Crystal	Case	Functional	Remark	Result
bare ruthenium(0001)	reaction Ru(tmm)(CO)3 → Ru(tmm)(CO)2* + CO* (Ru(tmm)(CO)3 = tricarbonyl(trimethylenemethane)ruthenium) at a full inhibitor layer of butylsilane (bound by SiH3(nBu) → SiC4H10* + H2; 6.3 per nm²), surface cell area 1.57 nm², p = 10 Pa	transition-state theory on optB88-vdW//r2SCAN+rVV10	not checked against measurements; from a constrained structure, not a true saddle; other bonds change too; the final products' energy is unknown; the inhibitors move aside, over an unknown barrier; the reference layer relaxed to a lower form; with estimated vibrations	log10 of the net rate per site in s⁻¹, ignoring competing reactions (150 °C) -87.2; log10 of the net rate per site in s⁻¹, ignoring competing reactions (250 °C) -70.8; log10 of the net rate per site in s⁻¹, ignoring competing reactions (350 °C) -59.6
methylated amorphous SiO$_2$ with 2.8 Si-CH$_3$/nm² and 1.4 OH/nm² (model of SiOCH)	bis(1-dimethylamino-2-propoxo)nickel adsorbed on a full inhibitor layer of (dimethylamino)trimethylsilane (bound by SiMe3(NMe2) + H* → SiC3H9* + C2H7N; 0.7 per nm²), 1.45 nm² surface unit cell	HSE06-D3(BJ)//r2SCAN+rVV10	not checked against measurements; one patch of a glass that a learned potential made; the slab may have a lower form	molecular adsorption energy (negative if bound) -0.97 eV
a-HfO$_2$ slab with 6.7 surface OH per nm²	reaction O-[C4H12NSi]* + Hf(NO3)4 → O-Hf(NO3)3* + [C4H12NSi]NO3 at a full inhibitor layer of bis(dimethylamino)dimethylsilane (bound by SiMe2(NMe2)2 + H* → SiC4H12N* + C2H7N; 1.7 per nm²), surface cell area 1.19 nm², p = 10 Pa	transition-state theory on r2SCAN+rVV10	not checked against measurements; an unconfirmed saddle; one patch of a glass that a learned potential made; with estimated vibrations	log10 of the prefactor of the reaction from the adsorbed state in s⁻¹ (250 °C) 10.1; log10 of the rate constant of the reaction from the adsorbed state in s⁻¹ (250 °C) -8.5
bare tungsten(110)	reaction WF6 → WF5* + F*, 1.13 nm² surface unit cell	rev-vdW-DF2//r2SCAN+rVV10	r2SCAN+rVV10 missed its lab check on barriers	transition-state energy (relative to the separated reactants) -1.57 eV
product state of O-H* + Mo(PhEt)2 → O-Mo(PhEt)(PhEt·H)* on a-Al$_2$O$_3$ at 7.2 OH nm⁻²	reaction Mo(PhEt)(PhEt·H)* + H2 → Mo(PhEt·H)(H2)* + PhEt, 2.22 nm² surface unit cell	r2SCAN+rVV10	one patch of a glass that a learned potential made; the slab has a lower form	length of the new Mo-H bond in the product 1.80 Å
bare copper(111)	reaction [C4H9S]* + MoO2Cl2 → Cl* + [C4H9S]MoO2Cl at a full inhibitor layer of butanethiol (bound by BuSH → C4H9S* + ½ H2; 6.1 per nm²), less one molecule per cell,, surface cell area 1.48 nm², p = 10 Pa	transition-state theory on r2SCAN+rVV10	not checked against measurements; from a constrained structure, not a true saddle; the top may be a constrained point on the way into the layer; with estimated vibrations	log10 of the prefactor of the reaction from the adsorbed state in s⁻¹ (400 °C) 13.2
bare TiN(100)	(1,3-cyclohexadiene)(p-cymene)ruthenium adsorbed on a full inhibitor layer of acetylacetone (enol) (bound by Hacac → C5H7O2* + ½ H2; 3.4 per nm²), less one molecule per cell,, 1.78 nm² cell, gas at 10 Pa	transition-state theory on rev-vdW-DF2//r2SCAN+rVV10	not checked against measurements; its electronic state is in doubt; with estimated vibrations	log10 of the equilibrium fractional coverage by the intact molecule, ignoring reactions (250 °C) -10.8